## Zn2HgSe3 in P3m1, No. 156, In on the Zn site (In_Zn) (site 4 of 4), 1 in every 12 substituted
DFT-PBEsol results
remark: doubtful
substitution energy: 0.91 eV

## AgAu4Pt in Cmmm, No. 65, neutral Au antisite on the Ag site (Au_Ag), supercell size: 36 atoms, reference: pure elements
PET-OMAD-S (machine-learned potential) results
energy of formation: 0.11 eV

## AlAuLa in Imm2, No. 44, neutral La antisite on the Au site (La_Au), supercell size: 24 atoms, reference: pure elements
SevenNet-0 (machine-learned potential) results
energy of formation: 2.09 eV

## HfTlS2F in P2_1/m, No. 11
DFT-HSE06 results
cell volume per atom: 24.4 Å³ per atom

## Ni4CaSb2 in P4_2/mnm, No. 136, (100) face, 11.3 Å thick film
DFT (LDA) results
work function φ: 3.90 eV

## Pt8Cr2V in Immm, No. 71, (001) face, 5.8 Å thick film
DFT-HSE06 results
remark: doubtful: it includes the strain energy of another functional's geometry
γ_surf: 1.85 J m-2

## Sr2AsI in R-3m, No. 166, (11-20) face, 4.6 Å thick film
PBEsol+D3 results
CBM depth below vacuum: 1.65 eV

## MoVPtSe6, two-dimensional structure
DFT-r2SCAN results
work function φ: 5.66 eV

## CeZn2Al2 in I4/mmm
DFT-PBEsol results
lattice parameter a: 4.150 Å
length of lattice vector c: 10.73 Å

## Zn2CdMg2O5 in I-4m2, No. 119, Au on the Mg site (Au_Mg), 1 in every 10 substituted
HISS results
calculated ε(lowest unoccupied) − ε(highest occupied): 1.425 eV
M_tot per cell: 1 μ_B
maximum spin magnetic moment on a single atom: 0.336 μ_B

## LaPbO2Cl in P21/m, (001) surface, 15.8 Å film
HSE12 results
CBM depth below vacuum: 1.60 eV

## Mn3VTa2 in P6_3/mmc, No. 194
DFT-r2SCAN results
remark: doubtful
cell volume per atom: 14.1 Å³ per atom

## Pd2YbSi, film, in (010) orientation,, thickness t ≈ 10 Å
DFT-r2SCAN results
work function φ: 3.86 eV

## Ag2BaF8 in I422, No. 97, neutral missing Ag atom (V_Ag), supercell size: 33 atoms
DFT-r2SCAN results
M_tot per cell: 3 μ_B
maximum spin magnetic moment on a single atom: 0.726 μ_B

## NiS2, Pt on the Ni site (Pt_Ni) in a sheet, 1 in every 8 substituted
DFT (LDA) results
CBM depth below vacuum: 4.81 eV

## TiTa2Sr3O9 in P-3m1, No. 164, neutral missing Ta atom (V_Ta), supercell size: 30 atoms
DFT-r2SCAN results
density of states N(E) averaged over approximately E_F ± 0.4 eV: 0.404 states/eV per atom